Compound	Space group	Functional	Result
AsP	P21/m, monoclinic	r2SCAN+rVV10	resistivity × MFP, worst axis 329 ×10⁻¹⁶ Ω m²
Y2Zn7Ga	P-4m2, tetragonal	r2SCAN	Zn–Zn nearest-neighbor distance 2.39 Å; Zn–Ga nearest-neighbor distance 2.51 Å; Y–Zn nearest-neighbor distance 3.15 Å
SrLa7	Immm, orthorhombic	r2SCAN	lanthanum 5d occupation number per atom 2.3; occupied La 5d band center relative to the Fermi level -0.93 eV; lanthanum 4f occupation number per atom 0.1; occupied La 4f band center relative to the Fermi level -0.67 eV
GeO2	P1	r2SCAN shifted to the HSE06 gap	direct absorption edge (α = 1 μm⁻¹) 5.78 eV; computed absorption edge offset above E_g 0.48 eV; direct absorption edge (α = 10 μm⁻¹) 6.30 eV; 589 nm absorption coefficient due to k-conserving transitions 0.00 per μm; ideal PCE at 0.5 μm absorber thickness (direct transitions only) 0.0 %
La2BiTe	R-3m, rhombohedral	r2SCAN+rVV10	interband ε_2 at 0.5 eV 1.7; interband ε_2 at 0.75 eV 0.63; interband ε_2 at 1 eV 0.39; interband ε_2 at 1.25 eV 0.63; interband ε_2 at 1.5 eV 1.8; interband ε_2 at 2 eV 6.3
BaGa2O4	Cc, monoclinic	r2SCAN	computed lowest direct bandgap 3.59 eV
MnSO3·3H2O	P21/c, monoclinic	r2SCAN+U+rVV10	H–O nearest-neighbor distance 0.98 Å; S–O nearest-neighbor distance 1.53 Å; Mn–O nearest-neighbor distance 2.14 Å
Zr6FeNi	Amm2	r2SCAN	maximum local spin magnetic moment μ_spin within a sphere 1.78 μB
CaScMgIn	F-43m	r2SCAN	scandium 3d occupation number per atom 1.9; occupied Sc 3d band center relative to the Fermi level -1.29 eV; indium 5s occupation number per atom 1.4; occupied In 5s band center relative to the Fermi level -5.76 eV; indium 5p occupation number per atom 3.4; occupied In 5p band center relative to the Fermi level -1.91 eV
La3CoBi	Pnma, orthorhombic	r2SCAN+rVV10	lanthanum 5d occupation number per atom 2.2; occupied La 5d band center relative to the Fermi level -1.70 eV; lanthanum 4f occupation number per atom 0.2; occupied La 4f band center relative to the Fermi level -1.47 eV; cobalt 3d occupation number per atom 7.9; occupied Co 3d band center relative to the Fermi level -1.73 eV
La2Ni4ZnP3	P-4m2, tetragonal	r2SCAN	zinc 3d occupation number per atom 9.9; occupied Zn 3d band center relative to the Fermi level -7.77 eV; phosphorus 3p occupation number per atom 3.9; occupied P 3p band center relative to the Fermi level -4.20 eV
KIn(SeO3)2	Pnma, orthorhombic	r2SCAN	potassium 3p occupation number per atom 6.0; occupied K 3p band centre relative to the VBM -11.02 eV; indium 5s occupation number per atom 0.5; occupied In 5s band centre relative to the VBM -5.67 eV; indium 5p occupation number per atom 0.8; occupied In 5p band centre relative to the VBM -4.14 eV
Nb5As3	Pnma	r2SCAN	electronic DOS at the Fermi energy 0.52 per eV per atom
Ba3In4Ge2	C2/m, monoclinic	r2SCAN	barium 5d density of states at the Fermi energy per eV per barium atom 0.48; indium 5s density of states at the Fermi energy per eV per indium atom 0.021; indium 5p density of states at the Fermi energy per eV per indium atom 0.30; germanium 4s density of states at the Fermi energy per eV per germanium atom 0.018; germanium 4p density of states at the Fermi energy per eV per germanium atom 0.16
Mo3Al4Ge2	C2, monoclinic	r2SCAN	stiffness matrix element C11 332 GPa; stiffness matrix element C12 77.4 GPa; stiffness matrix element C13 85.5 GPa; stiffness matrix element C22 320 GPa; stiffness matrix element C23 75.8 GPa; stiffness matrix element C33 397 GPa
YNi5Al7	Imm2, orthorhombic	r2SCAN	real part of the dielectric function at 633 nm -1.0; imaginary part of the relative permittivity at 633 nm 16